DFT results

Calculations on TiInAgCu₂Se₄ (space group P4̄2m, #111) with MACE-MPA-0 (machine-learned potential) yield an E$_f$ of -0.44 eV per atom. With HSE06 hybrid DFT, we obtain for the (10$\bar{1}$0) surface plane of Cd$_2$ZnBe$_3$Se$_3$Te$_3$ (space group P31m) (12.2 Å thick film) a calculated E$_g$^dir of 2.682 eV. Calculations on Pb substituting for Ni in NiO (space group R-3m) (1 in 14) with PBEsol+DMFT yield a maximum dynamically screened moment of a d shell in the paramagnetic state of 1.886 μ_B and a maximum instantaneous local moment of a d shell of 1.914 μ_B. With r2SCAN meta-GGA, we obtain for the (11$\bar{2}$0) surface plane of Al$_2$WV$_3$C$_2$ (space group P3m1) (5.8 Å thick film) an average nearest-neighbor distance ⟨d$_{NN}$⟩ of 2.133 Å, a film thickness (nucleus to nucleus) of 4.639 Å and a shortest interatomic contact of 1.924 Å. Calculations on the Si$_{\mathrm{P}}$ defect in ferroelectric KH$_2$PO$_4$ (site fraction 1/4) with r2SCAN meta-GGA yield a calculated largest eigenvalue gap in the neighborhood of the Fermi level of 5.300 eV and a calculated occupied-unoccupied gap of 0.587 eV. Experiment gives undoped KH2PO4 (I-42d) a band gap of 6.95 eV (298 K). Calculations on the (010) surface plane of GeSiC (space group Cm) (5.0 Å thick film) with r2SCAN meta-GGA yield an average nearest-neighbor distance ⟨d$_{NN}$⟩ of 1.764 Å, a film thickness (nucleus to nucleus) of 3.619 Å and a shortest interatomic contact of 1.354 Å. Calculations on Cr$_2$SbTe$_6$ (space group P$\bar{3}$1m) with MACE-MPA-0 (machine-learned potential) (remark: not the ground state) yield an atomic volume of 28.9 A^3/atom. With r2SCAN meta-GGA, we obtain for Al$_2$SiS (space group I$\bar{4}$2d) a CBM effective mass of 0.34 mₑ.